## ZrSnO$_{4}$ (Cmmm), neutral missing oxygen atom (v$_{O}$)
DFT-r2SCAN results
change in total cell magnetization due to one vacancy: 0.00 μ_B

## Sc2ZrN3 (P-3m1), neutral N vacancy
DFT-r2SCAN results
change in total cell magnetization due to one vacancy: 0.00 μ_B

## TbCoC2 (Amm2), neutral C vacancy
DFT-r2SCAN results
remark: 4f moments left out
change in total cell magnetization due to one vacancy: 0.00 μ_B

## Sr$_{3}$LaAl$_{3}$TaO$_{12}$ (Amm2), neutral missing oxygen atom (v$_{O}$)
DFT-r2SCAN results
change in total cell magnetization due to one vacancy: -2.42 μ_B

## ordered Mg$_{0.5}$Cd$_{0.5}$Se (Pna2$_{1}$), neutral missing magnesium atom (v$_{Mg}$)
DFT-r2SCAN results
change in total cell magnetization due to one vacancy: 0.00 μ_B

## wolframite-type MgMoO$_{4}$, neutral missing oxygen atom (v$_{O}$)
DFT-r2SCAN results
change in total cell magnetization due to one vacancy: 0.00 μ_B

## BaSrAg$_{3}$ (Cmcm), neutral missing strontium atom (v$_{Sr}$)
DFT-r2SCAN results
change in total cell magnetization due to one vacancy: 0.00 μ_B

## Ba$_{3}$RhZn$_{3}$ (C2/m), neutral missing zinc atom (v$_{Zn}$)
DFT-r2SCAN results
change in total cell magnetization due to one vacancy: 0.14 μ_B

## Al2MoO6 (P42/mnm), neutral O vacancy
DFT-r2SCAN results
change in total cell magnetization due to one vacancy: 1.85 μ_B

## La$_{2}$ZnO$_{4}$ (Cmce), neutral missing oxygen atom (v$_{O}$)
DFT-r2SCAN results
change in total cell magnetization due to one vacancy: 0.00 μ_B

## La$_{6}$BO$_{6}$N$_{3}$ (Cmcm), neutral missing nitrogen atom (v$_{N}$)
DFT-r2SCAN results
change in total cell magnetization due to one vacancy: 0.00 μ_B

## HfNi$_{6}$Si$_{4}$ (P$\bar{6}$m2), neutral missing nickel atom (v$_{Ni}$)
DFT-r2SCAN results
change in total cell magnetization due to one vacancy: 0.00 μ_B

## Ca$_{10}$AlTi$_{8}$NbSi$_{10}$O$_{50}$ (P$\bar{1}$), neutral missing oxygen atom (v$_{O}$)
r²SCAN+U results
change in total cell magnetization due to one vacancy: 2 μ_B

## Mg$_{2}$HgSe$_{3}$ (Cc), neutral missing selenium atom (v$_{Se}$)
r²SCAN+rVV10 results
change in total cell magnetization due to one vacancy: 0.00 μ_B

## KAuO (I4/mmm), neutral missing oxygen atom (v$_{O}$)
DFT-r2SCAN results
change in total cell magnetization due to one vacancy: 0.00 μ_B

## AlIr$_{2}$O$_{6}$ (P321), neutral missing oxygen atom (v$_{O}$)
DFT-r2SCAN results
change in total cell magnetization due to one vacancy: -2.18 μ_B

## CaCu3Ir4O12 (Im-3), neutral O vacancy
DFT-r2SCAN results
change in total cell magnetization due to one vacancy: -0.01 μ_B

## rock-salt ZrC (Fm-3m), neutral C vacancy
DFT-r2SCAN results
change in total cell magnetization due to one vacancy: 0.00 μ_B

## ScAgIn$_{2}$ (P4/mmm), neutral missing indium atom (v$_{In}$)
DFT-PBEsol results
change in total cell magnetization due to one vacancy: 0.00 μ_B

## AgZn$_{2}$InTe$_{4}$ (I$\bar{4}$), neutral missing zinc atom (v$_{Zn}$)
r²SCAN+rVV10 results
change in total cell magnetization due to one vacancy: 0.00 μ_B

## Pb$_{3}$CuGe$_{5}$O$_{14}$ (C2/c), neutral missing oxygen atom (v$_{O}$)
DFT-r2SCAN results
change in total cell magnetization due to one vacancy: 0.00 μ_B

## Mn4Co3 (R-3), neutral Mn vacancy
DFT-r2SCAN results
change in total cell magnetization due to one vacancy: 8.21 μ_B

## Cs$_{2}$Pd$_{3}$S$_{4}$ (Fmmm), neutral missing palladium atom (v$_{Pd}$)
r²SCAN+rVV10 results
change in total cell magnetization due to one vacancy: 2 μ_B

## ordered Mg$_{0.75}$Cd$_{0.25}$Se (P$\bar{4}$3m), neutral missing magnesium atom (v$_{Mg}$)
r²SCAN+rVV10 results
change in total cell magnetization due to one vacancy: 0.00 μ_B